First-principles data

[TPSSh] SbBr₃ [P1̄, triclinic], at 1 GPa: calculated electronic band gap = 2.65 eV